{"formula": "ordered Mg1.5Zn0.5Pt", "sg": "Cmmm", "xc": "DFT-r2SCAN", "450 nm reflectance [%]": 72, "550 nm reflectance [%]": 77, "633 nm reflectance [%]": 82, "650 nm reflectance [%]": 82}
{"formula": "C20H26O16Zn2", "sg": "P-1", "xc": "r²SCAN+rVV10 shifted to the HSE06 gap", "refractive index at 589 nm for light polarized at 22° to a": 1.53, "index of refraction at 589 nm along a principal axis tilted 24° from b": 1.86, "n(589 nm) at 39° from c": 1.86}